Calculated properties

| Formula | Symmetry | System | Functional | Result |
|---|---|---|---|---|
| Sr2Mg6Sn3 intermetallic | P31m | neutral tin-on-magnesium antisite (10-fold site), 33-atom supercell | DFT-r2SCAN | mean outward displacement of first-shell atoms from the defect site 0.033 Å; maximum change in position of a host atom 0.084 Å |
| LaOH | F-43m | neutral Li interstitial, 24-atom cell | r2SCAN+rVV10 | highest spin moment of any atom 0.084 μB |